Within DFT-r2SCAN, a Zn atom (bonded to 4 O; 3.97 Å from the defect) at an O vacancy holding one H (charge +1; as H on metal; the missing O was bonded to 2 Ga and 1 Zn; nearest metals Zn at 1.9 Å, Ga at 2.0 Å, Ga at 2.4 Å, Zn at 3.2 Å and Ga at 3.3 Å) in amorphous ternary oxide containing gallium and zinc in a mole ratio of 1 to 2 (remark: such values missed their lab check; a learned potential made the glass) is found to have a ⁶⁷Zn quadrupole coupling constant (C_Q) of 18.7 MHz and an EFG asymmetry parameter η of 0.57.
A Zn atom (bonded to 4 O at 1.86 to 2.22 Å) in amorphous ternary oxide containing gallium and zinc in a mole ratio of 1 to 5 (defect-free, melt-quenched sample 5) was studied in r2SCAN with semicore states (remark: such values missed their lab check; a learned potential made the glass), where its ⁶⁷Zn quadrupole coupling constant (C_Q) equals -41.8 MHz.